According to optB88-vdW//rev-vdW-DF2, Ir(acac)(CO) adsorbed on Si-terminated IrSi(011) (axes b < a < c) (acac: acetylacetonate) (remark: the same calculation in rev-vdW-DF2 missed its lab check) has a formation energy (against Ir(s), CH4(g), H2O(g) and H2(g)) of 4.61 eV.
According to DFT (r2SCAN), Zn/Ti co-substituted wurtzite AlN with cation-site fractions of 16.7% Zn and 16.7% Ti ((0001) film at -1% biaxial strain, one quasi-random Al32Zn8Ti8N48 cell, single domain) (remark: the same calculation in r2SCAN+rVV10 missed its lab check) has a piezoelectric constant d33,f of a clamped film (along its normal) of 3.91 pm/V.
According to r2SCAN with semicore states, a Zn atom (bonded to 4 O at 1.96 to 1.99 Å) in amorphous mixed oxide of indium, gallium and zinc in the atomic proportions 4:2:3 (defect-free, quenched sample 2) (remark: such values missed their lab check; a learned potential made the glass; the sign means little, as η is near 1) has a quadrupole coupling C_Q of ⁶⁷Zn of 7.3 MHz.
At the DFT-PBEsol level, one adsorbed Sb atom on an Ag(111) substrate (remark: the same calculation in r2SCAN+rVV10 missed its lab check on barriers) shows a hopping diffusion barrier in the easiest direction of 0.074 eV.
At the r2SCAN+rVV10 level, Hf0.5Zr0.5O2 + 6.25 at.% Sc (cation basis), orthorhombic Pbca, antipolar, with 1.56% of O sites empty to balance the dopant charge (clamped to the polar phase's (111) plane at -3% biaxial strain, in its own lowest orientation, one quasi-random Hf15Zr15Sc2O63 cell) shows a mean Bader charge of Sc of 2.10 e, a mean Bader charge of Hf of 2.72 e, a mean Bader charge of Zr of 2.68 e and a mean Bader charge of O of -1.35 e.
According to BEEF-vdW on rescaled rev-vdW-DF2 geometries, Si-terminated PtSi(011) with one Si atom in the surface plane replaced by Cl (axes b < a < c, Cl relaxes off the site) (remark: the same calculation in rev-vdW-DF2 missed its lab check on pure metals; metastable, as the impurity lies lower away from the site) has a substitution energy (Cl taken from gaseous HCl minus ½ H2, Si returned to solid Si) of -0.12 eV and a segregation energy (from the like site 5.1 Å deep, negative if this site is favored) of -3.11 eV.
According to DFT (r2SCAN), an O atom (bonded to 3 Ga; 2.94 Å from the defect) at an O vacancy holding two H (charge 0; as two H on metals; the missing O was bonded to 2 Ga and 1 Zn; nearest metals Zn at 1.8 Å, Ga at 2.0 Å, Ga at 2.2 Å, In at 3.6 Å and Zn at 3.7 Å) in a-InGaZnO4 obtained at a quenching rate of 270 K ps⁻¹ (remark: such values missed their lab check; a learned potential made the glass; includes a lasting rearrangement of the glass) has a quadrupole coupling C_Q of ¹⁷O of 6.32 MHz and a field-gradient asymmetry η of 0.07.
At the r2SCAN + T-matrix level, La on C's site in C (Fd-3m) (charge +1) (remark: not checked against measurements) shows a resonant phonon-scattering frequency of 5.4 THz.
At the r2SCAN+rVV10//rev-vdW-DF2 level, the decomposition of adsorbed Mo(NH2)I3 to adsorbed MoI3 and NH2 over the Mo/N-terminated (001) surface of β-Mo2N (remark: this method puts whole depositions too far uphill; the program warned about an electronic state; close to its periodic image, so may depend on the cell's size) shows a reaction energy (each species adsorbed separately) of 0.92 eV.
At the rev-vdW-DF2//PBE0-D3(BJ) level, the gas-phase reaction Al(CH3CH(CH3)O)(C2H5)2 → Al(C2H5)2 + CH3CH(CH3)O (remark: not checked against measurements) shows a reaction enthalpy at 298 K of 464.0 kJ/mol.
At the r2SCAN (VASP) level, Ge on Si's site at the coherent twin boundary on (111) in Si (Fd-3m) (charge 0, relative to its site in the bulk) (remark: not checked against measurements) shows a site energy (1.2 Å from the fault's middle, in hexagonal stacking) of -0.015 eV, a site energy (2.0 Å from the fault's middle, in cubic stacking) of 0.004 eV, a site energy (4.3 Å from the fault's middle, in cubic stacking) of 0.002 eV, a site energy (5.1 Å from the fault's middle, in cubic stacking) of 0.000 eV and a site energy (7.5 Å from the fault's middle, in cubic stacking) of 0.000 eV.
At the DFT (r2SCAN) level, an extra Cl atom in amorphous Ti37Al27C36 (mean over cells, at the highest saddle of the easiest endless path) (remark: a learned potential made the glass) shows a distance from Cl to the nearest host atom of 2.23 Å and a coordination number of Cl of 4.
At the PBE0-D3(BJ)//ωB97X-D3(BJ) level, gaseous Si(NMe2)(OH) (name: (dimethylamido)(hydroxo)silicon) (remark: not checked against measurements) shows a vertical ionization energy of 8.59 eV and an adiabatic ionization energy of 8.11 eV.
According to transition-state theory on r2SCAN+rVV10, the reaction Ru(PhEt)(Et-chd) → Ru(PhEt)* + Et-chd (Ru(PhEt)(Et-chd) = (1-ethyl-1,4-cyclohexadiene)(ethylbenzene)ruthenium) on hydroxylated monoclinic ZrO2(-111), with 4.5 bridging OH per nm² (1.33 nm² cell, gas at 10 Pa) (remark: this method missed its lab check on sticking probabilities; a lower path may exist; a structure isn't fully relaxed; with estimated vibrations) has a log10 of the net rate per site in s⁻¹, ignoring competing reactions (150 °C) of -15.5, a log10 of the net rate per site in s⁻¹, ignoring competing reactions (250 °C) of -12.9, a log10 of the net rate per site in s⁻¹, ignoring competing reactions (350 °C) of -11.0 and a log10 of the net rate per site in s⁻¹, ignoring competing reactions (450 °C) of -9.7.
At the CCSD(T)//ωB97X-D3(BJ) level, gaseous NFBr2 (name: dibromofluoroamine) shows a vertical ionization energy of 10.53 eV.
According to r2SCAN+rVV10//rev-vdW-DF2, Cl elimination from adsorbed cyclo[CH(SiCl)CHCHCHCH] to adsorbed cyclo[CH(Si)CHCHCHCH] plus adsorbed Cl on the Si-terminated CoSi2(111) surface (remark: not checked against measurements) has a reaction energy (each species adsorbed separately) of -0.15 eV.